First-principles data

With r2SCAN shifted to the HSE06 gap, we obtain for monoclinic lanthanum phosphate a n_∞ of 1.74, a high-frequency dielectric constant ε_∞ of 3.03, a n at 589 nm of 1.76, a Δn (long-wavelength limit) of 0.038, a 589 nm birefringence of 0.040 and an Abbe number of 76. In the lab, it shows a refractive index of 1.84 (monazite, at 589 nm, greatest principal value).
Calculations on BaScPd2Ga2 [P-3m1] with r²SCAN yield a wavelength of the dip in reflectivity of 550 nm and a R at the reflectance dip of 45 %.